Computed values

- Ga-Zn-O in the amorphous phase (Ga:Zn at. ratio 2:1), Ga atom (with a share of the trapped electrons; neighbours O at 1.90, 1.92 and 1.94 Å; nearest metal Zn at 2.35 Å; 1.39 Å from the defect) at an O vacancy with one H 4.1 Å away (charge -1; as H on metal; the missing O was bonded to 2 Ga and 1 Zn; the metals nearest to the vacant site are Zn at 1.3 Å, Ga at 1.4 Å, Ga at 2.5 Å, Ga at 3.3 Å and Ga at 3.7 Å): r2SCAN meta-GGA (remark: such values missed their lab check; a learned potential made the glass; metals trap two of the electrons; includes a lasting rearrangement of the glass) ⁷¹Ga quadrupole coupling constant (C_Q) -26.9 MHz, electric-field-gradient (EFG) asymmetry η 0.12
- In-Ga-O in the amorphous phase (In:Ga at. ratio 1:5), Ga atom (bonded to 6 O; 3.51 Å from the defect) at interstitial H (charge -1; as a hydroxyl; nearest metals Ga at 2.5 Å, Ga at 2.5 Å, Ga at 2.6 Å, Ga at 2.6 Å and Ga at 3.0 Å): HSE06 on r2SCAN geometries (remark: such values missed their lab check; a learned potential made the glass; metals trap two of the electrons, and in HSE06 such forms are almost never as stable as charge +1) ⁷¹Ga quadrupole coupling constant (C_Q) -29.3 MHz
- Ga-Zn-O in the amorphous phase (Ga:Zn at. ratio 5:1), Ga atom (bonded to 4 O; 3.03 Å from the defect) at an O vacancy holding one H (charge +1; as H on metal; the missing O was bonded to 3 Ga; nearest metals Ga at 1.8 Å, Ga at 1.8 Å, Ga at 2.0 Å, Zn at 2.9 Å and Ga at 3.0 Å): LAK on r2SCAN geometries (remark: such values missed their lab check; a learned potential made the glass) ⁷¹Ga quadrupole coupling constant (C_Q) 18.6 MHz
- amorphous indium gallium zinc oxide with an atomic ratio of In:Ga:Zn = 1:4:1, Ga atom (bonded to 5 O at 1.89 to 1.97 Å), defect-free, quenched sample 7: HSE06 on r2SCAN geometries (remark: such values missed their lab check; a learned potential made the glass) ⁷¹Ga quadrupole coupling constant (C_Q) -21.4 MHz
- amorphous indium gallium zinc oxide with an atomic ratio of In:Ga:Zn = 3:2:1, Ga atom (bonded to 4 O; 3.73 Å from the defect) at an O vacancy (charge +2; the missing O was bonded to 1 In and 2 Ga; nearest metals Ga at 1.9 Å, Ga at 2.1 Å, In at 2.1 Å, In at 3.3 Å and Ga at 3.5 Å): r2SCAN meta-GGA (remark: such values missed their lab check; a learned potential made the glass; includes a lasting rearrangement of the glass) ⁷¹Ga quadrupole coupling constant (C_Q) -33.4 MHz, electric-field-gradient (EFG) asymmetry η 0.29
- amorphous indium gallium zinc oxide with an atomic ratio of In:Ga:Zn = 1:1:2, Ga atom (bonded to 4 O; 3.80 Å from the defect) at an O vacancy with one H 3.4 Å away (charge -1; as H on metal; the missing O was bonded to 1 Ga and 3 Zn; the metals nearest to the vacant site are Zn at 1.5 Å, Ga at 1.6 Å, Zn at 2.8 Å, Zn at 3.3 Å and Zn at 3.4 Å): r2SCAN meta-GGA (remark: such values missed their lab check; a learned potential made the glass; metals trap two of the electrons, and in HSE06 such forms are almost never as stable as charge +1) ⁷¹Ga quadrupole coupling constant (C_Q) 20.1 MHz, electric-field-gradient (EFG) asymmetry η 0.88
- a-Ga2O3, Ga atom (bonded to 5 O; 3.11 Å from the defect) at an O vacancy holding one H (charge +1; as H on metal; the missing O was bonded to 3 Ga; nearest metals Ga at 1.6 Å, Ga at 2.8 Å, Ga at 3.0 Å, Ga at 3.1 Å and Ga at 3.3 Å): r2SCAN meta-GGA (remark: such values missed their lab check; a learned potential made the glass) ⁷¹Ga quadrupole coupling constant (C_Q) -16.7 MHz, electric-field-gradient (EFG) asymmetry η 0.69
- In-Ga-O in the amorphous phase (In:Ga at. ratio 1:1), Ga atom (bonded to 4 O; 3.29 Å from the defect) at interstitial H (charge -1; as H on metal; nearest metals In at 1.8 Å, In at 2.1 Å, In at 3.1 Å, Ga at 3.3 Å and Ga at 3.3 Å): r2SCAN meta-GGA (remark: such values missed their lab check; a learned potential made the glass; usually not the lowest form at this charge; includes a lasting rearrangement of the glass) ⁷¹Ga quadrupole coupling constant (C_Q) 26.3 MHz, electric-field-gradient (EFG) asymmetry η 0.69
- Ga-Zn-O in the amorphous phase (Ga:Zn at. ratio 1:5), Ga atom (bonded to 4 O; 3.62 Å from the defect) at an O vacancy (charge +2; the missing O was bonded to 2 Ga and 1 Zn; nearest metals Ga at 1.9 Å, Zn at 2.2 Å, Zn at 3.3 Å, Zn at 3.5 Å and Zn at 3.5 Å): r2SCAN meta-GGA (remark: such values missed their lab check; a learned potential made the glass; includes a lasting rearrangement of the glass) ⁷¹Ga quadrupole coupling constant (C_Q) 18.5 MHz, electric-field-gradient (EFG) asymmetry η 0.45
- amorphous indium gallium zinc oxide with an atomic ratio of In:Ga:Zn = 5:1:3, Ga atom (bonded to 4 O; 2.96 Å from the defect) at an O vacancy (charge +2; the missing O was bonded to 2 In and 1 Ga; nearest metals In at 1.4 Å, In at 2.5 Å, Zn at 2.9 Å, Ga at 3.0 Å and Zn at 3.3 Å): LAK on r2SCAN geometries (remark: such values missed their lab check; a learned potential made the glass; includes a lasting rearrangement of the glass; the sign means little, as η is near 1) ⁷¹Ga quadrupole coupling constant (C_Q) 9.9 MHz
- In-Ga-O in the amorphous phase (In:Ga at. ratio 3:1), Ga atom (bonded to 4 O at 1.83 to 1.87 Å), defect-free, quenched sample 6: HSE06 on r2SCAN geometries (remark: such values missed their lab check; a learned potential made the glass) ⁷¹Ga quadrupole coupling constant (C_Q) -14.9 MHz
- amorphous In-Ga-Zn oxide (In:Ga:Zn = 1:2:1), Ga atom (bonded to 4 O; 3.26 Å from the defect) at an O vacancy holding two H (charge +2; as one H on metal and a hydroxyl; the missing O was bonded to 1 In, 1 Ga and 1 Zn; nearest metals Zn at 1.9 Å, Ga at 2.1 Å, In at 2.9 Å, Ga at 3.3 Å and Ga at 3.3 Å): HSE06 on r2SCAN geometries (remark: such values missed their lab check; a learned potential made the glass) ⁷¹Ga quadrupole coupling constant (C_Q) 14.9 MHz
- In-Ga-O in the amorphous phase (In:Ga at. ratio 1:2), Ga atom (bonded to 5 O at 1.87 to 2.22 Å), defect-free, quenched sample 3: r2SCAN meta-GGA (remark: such values missed their lab check; a learned potential made the glass) ⁷¹Ga quadrupole coupling constant (C_Q) -18.0 MHz, electric-field-gradient (EFG) asymmetry η 0.42
- amorphous Ga-Zn oxide (Ga:Zn = 1:1), Ga atom (bonded to 5 O; 3.78 Å from the defect) at an O vacancy with one H 2.2 Å away (charge -1; as H on metal; the missing O was bonded to 1 Ga and 3 Zn; the metals nearest to the vacant site are Zn at 1.5 Å, Zn at 1.9 Å, Zn at 2.1 Å, Ga at 2.3 Å and Ga at 3.4 Å): r2SCAN meta-GGA (remark: such values missed their lab check; a learned potential made the glass; the structure isn't a minimum in HSE06; metals trap two of the electrons) ⁷¹Ga quadrupole coupling constant (C_Q) -20.7 MHz, electric-field-gradient (EFG) asymmetry η 0.88
- amorphous In-Ga-Zn oxide (In:Ga:Zn = 2:1:3), Ga atom (bonded to 5 O; 3.76 Å from the defect) at interstitial H (charge -1; as a hydroxyl; nearest metals Zn at 2.3 Å, In at 2.5 Å, Zn at 2.6 Å, In at 2.8 Å and In at 2.8 Å): HSE06 on r2SCAN geometries (remark: such values missed their lab check; a learned potential made the glass; it may ionize in a larger cell; metals trap two of the electrons, and in HSE06 such forms are almost never as stable as charge +1) ⁷¹Ga quadrupole coupling constant (C_Q) 10.8 MHz
- amorphous indium gallium zinc oxide with an atomic ratio of In:Ga:Zn = 1:3:2, Ga atom (bonded to 4 O at 1.78 to 1.88 Å), defect-free, quenched sample 8: r2SCAN meta-GGA (remark: such values missed their lab check; a learned potential made the glass) ⁷¹Ga quadrupole coupling constant (C_Q) -18.9 MHz, electric-field-gradient (EFG) asymmetry η 0.48
- amorphous indium gallium zinc oxide with an atomic ratio of In:Ga:Zn = 2:3:1, Ga atom (bonded to 5 O; 3.81 Å from the defect) at an O vacancy holding two H (charge 0; as two H on metals; the missing O was bonded to 1 In and 2 Ga; nearest metals Ga at 1.8 Å, In at 2.2 Å, Ga at 2.4 Å, Ga at 3.4 Å and Ga at 3.8 Å): HSE06 on r2SCAN geometries (remark: such values missed their lab check; a learned potential made the glass) ⁷¹Ga quadrupole coupling constant (C_Q) -35.7 MHz
- In-Ga-O in the amorphous phase (In:Ga at. ratio 2:1), Ga atom (bonded to 4 O; 3.05 Å from the defect) at interstitial H (charge -1; as H on metal; nearest metals In at 1.9 Å, In at 2.3 Å, Ga at 3.0 Å, Ga at 3.1 Å and In at 3.2 Å): HSE06 on r2SCAN geometries (remark: such values missed their lab check; a learned potential made the glass; usually not the lowest form at this charge) ⁷¹Ga quadrupole coupling constant (C_Q) -14.5 MHz
- amorphous indium gallium zinc oxide with an atomic ratio of In:Ga:Zn = 4:1:1, Ga atom (bonded to 4 O; 3.93 Å from the defect) at an O vacancy (charge 0; the missing O was bonded to 2 In, 1 Ga and 1 Zn; nearest metals Zn at 1.7 Å, Ga at 2.0 Å, In at 2.4 Å, In at 2.6 Å and Ga at 3.2 Å): r2SCAN meta-GGA (remark: such values missed their lab check; a learned potential made the glass) ⁷¹Ga quadrupole coupling constant (C_Q) 27.8 MHz, electric-field-gradient (EFG) asymmetry η 0.77
- amorphous indium gallium zinc oxide with an atomic ratio of In:Ga:Zn = 3:1:1, Ga atom (bonded to 4 O; 2.55 Å from the defect) at interstitial H (charge -1; as a hydroxyl; nearest metals Ga at 2.5 Å, In at 2.6 Å, In at 2.6 Å, Ga at 2.6 Å and In at 3.1 Å): LAK on r2SCAN geometries (remark: such values missed their lab check; a learned potential made the glass; metals trap two of the electrons, and in HSE06 such forms are almost never as stable as charge +1; the sign means little, as η is near 1) ⁷¹Ga quadrupole coupling constant (C_Q) -14.0 MHz
- amorphous indium gallium zinc oxide with an atomic ratio of In:Ga:Zn = 3:1:2, Ga atom (neighbours O at 1.86, 1.91, 1.98 and 2.13 Å; H at 1.66 Å; nearest metal Zn at 3.15 Å; 1.66 Å from the defect) at an O vacancy holding two H (charge 0; as two H on metals; the missing O was bonded to 2 In, 1 Ga and 1 Zn; nearest metals In at 2.0 Å, In at 2.2 Å, Ga at 2.3 Å, Zn at 2.8 Å and Ga at 3.3 Å): LAK on r2SCAN geometries (remark: such values missed their lab check; a learned potential made the glass; includes a lasting rearrangement of the glass) ⁷¹Ga quadrupole coupling constant (C_Q) 13.4 MHz, electric-field-gradient (EFG) asymmetry η 0.58